Computed values

1. ordered Cd0.5Zn0.5O [R3m, #160], point defect N_O (next to 3 Cd and 1 Zn), on 1 of 14 sublattice sites: DFT-PBE substitutional energy 4.56 eV